{"formula": "Co₈MoTa₂Ti", "sg": "P3m1, no. 156", "xc": "MACE-MPA-0 (machine-learned potential)", "elastic constant C44 [GPa]": 60.47, "Poisson's ratio (Hill average)": 0.338, "longitudinal speed of sound in a polycrystal [km/s]": 5.247, "transverse speed of sound in a polycrystal [km/s]": 2.596, "elastic Debye temperature [K]": 373.6}